Computed values

At the r2SCAN+rVV10 level, the InNb5 (110) surface in P4/mmm (9.6 Å film) shows a DOS near EF (about ±0.2 eV) of 1.091 states/eV per atom.
According to PBEsol, Al5As3InP2Sb in Pmm2 has a bulk modulus K of 70 GPa.
At the PBEsol level, TeTl in C2/c (remark: doubtful) shows a DOS near EF (about ±0.4 eV) of 0.288 states/eV per atom.
At the r2SCAN level, CrB-type GeSr shows a DOS near EF (about ±0.4 eV) of 0.335 states/eV per atom.
At the BEEF-vdW level, the O4TiV (010) surface in Pmc2_1 (8.7 Å film) (remark: doubtful: it includes the strain energy of another functional's geometry) shows a surface energy γ of 1.29 J/m².
At the SOGGA level, Ag substituting for Pd (next to 6 Ca and 3 Sn) in CaPdSn in P31m (1 in 9) (remark: doubtful: it includes the strain energy of another functional's geometry) shows a substitution energy of 0.89 eV.
At the r2SCAN level, As2Ga3In2N3 in Cm shows a DOS near EF (about ±0.2 eV) of 0.061 states/eV per atom.
According to r2SCAN, a neutral vacancy on the Sn sublattice (V_Sn) in Ge3Sn in I-42d (32-atom cell, Ge-rich) has a formation enthalpy of 2.99 eV.